First-principles data

argutite (GeO₂), substitutional technetium on the germanium site, charge +1, spin 1, about C2h symmetry, nucleus: O with 3 Ge at 1.88 to 1.91 Å, 3.45 Å from the atom with the most spin, mean of 4 alike / PBEsol on HSE06 geometries (remark: the ground state is unsure) / ¹⁷O isotropic hyperfine coupling constant -5.16 MHz / ¹⁷O dipolar hyperfine coupling T (A∥ = a_iso + 2T) -0.82 MHz / oxygen-17 quadrupole coupling constant (QCC) 7.87 MHz / ∫(ρ↑ − ρ↓) dV over the atom's Voronoi cell 0.011 electrons
Sn solute at the Σ5 (310)[001] STGB in bcc W, substituting for W, 6.3 solute atoms per nm² / LAK + Landauer transport (remark: the same calculation in r2SCAN missed its lab check on pure metals' clean boundaries; the solute changed the boundary's structure; may not be converged) / RA_doped − RA_clean 2.24 fΩ m² / resistance-area product 3.52 fΩ m² / average reflection probability R 73.0 % / Landauer G/A 0.2070 ×10¹⁵ S/m²
amorphous In-Ga-Zn oxide (In:Ga:Zn = 1:4:1), In atom (bonded to 6 O; 2.76 Å from the defect) at interstitial H (charge -1; as a hydroxyl; nearest metals Ga at 2.5 Å, Ga at 2.6 Å, In at 2.8 Å, Ga at 2.8 Å and Ga at 3.6 Å) / HSE06 on r2SCAN geometries (remark: such values missed their lab check, which had only other elements; a learned potential made the glass; metals trap two of the electrons, and in HSE06 such forms are almost never as stable as charge +1; the sign means little, as η is near 1) / ¹¹⁵In quadrupole coupling C_Q (eQV_zz/h) -166 MHz
SiH₃N(CH₃)₂(ads) → SiH₂N(CH₃)₂(ads) + H(ads) on WSi₂(112) (tetragonal, Si termination, Br precoverage 6.4 nm⁻²), 1.24 nm² cell / harmonic transition-state theory on RPBE//rev-vdW-DF2 (remark: the layer has a lower arrangement that the search missed; the surface itself rearranges; the layer rearranges into a higher form than its reference, and a lower one may exist; DFT didn't follow the whole path; may be too fast, as any rise to the separated fragments isn't counted) / log10 of the reactive sticking probability at 300 °C, assuming no blocking by the layer -31.0